Task: estimate the DD-PBE0 result for O2 as a molecular interstitial in an amorphous InGaZnO4 model obtained by cooling at 3 K ps⁻¹ (mean over sites beside voids) (remark: a learned potential made the glass; not checked against measurements; it may sooner change its charge at most sites; a lower hop is often missed; one hop doesn't show how mobile it is; the sites that gave a value needn't be typical).
Answer: lowest activation barrier ΔE‡ for single-step O2 migration (charge 0) 1.71 eV

Q: What does DFT (r2SCAN) give for F_i in a-In-Ga-Zn-O (In:Ga:Zn = 1:3:2) (mean over sites) (remark: a learned potential made the glass; not checked against measurements; a lower hop is often missed; one hop doesn't show how mobile it is)?
A: The lowest single-hop migration barrier of F, charge -1 is 1.08 eV.

Task: estimate the hybrid DFT (HSE06) result for O interstitial in an amorphous In-Ga mixed oxide (In:Ga = 2:1 by moles of metal) (mean over sites) (remark: a learned potential made the glass; not checked against measurements; it may sooner change its charge at some sites; a lower hop is often missed).
Answer: lowest single-hop barrier (charge -2, the spare oxide ion moves on) 0.82 eV

Task: estimate the HSE06 (relaxed in HSE06) result for interstitial Cl in amorphous Ga2O3 (mean over sites) (remark: a learned potential made the glass; not checked against measurements; a lower hop is often missed; one hop doesn't show how mobile it is).
Answer: lowest single-hop migration barrier of Cl, charge -1 1.80 eV